| crystal | case | method | remark | NQCC C_Q for Ga-71 [MHz] |
|---|---|---|---|---|
| low-density amorphous structure of InGaZnO4 at 5.24 grams per cubic centimetre | Ga atom (bonded to 4 O; 3.91 Å from the defect) at interstitial H (charge -1; as H on metal; nearest metals Zn at 1.6 Å, Zn at 1.8 Å, Zn at 3.3 Å, Ga at 3.4 Å and Ga at 3.7 Å) | LAK on r2SCAN geometries | such values missed their lab check; a learned potential made the glass; usually not the lowest form at this charge | 20.2 |